Computed values

## cubic Mn2V in Fd-3m
r2SCAN results
compression modulus: 263 GPa

## monoclinic Pb6Se5 in C2/m
MACE-MPA-0 (machine-learned potential) results
compression modulus: 28 GPa

## tetragonal MnPd5Si in P4/mmm
MACE-MPA-0 (machine-learned potential) results
compression modulus: 150 GPa

## tetragonal Al5Ir2Ta in I4/mmm
HSE06 results
compression modulus: 175 GPa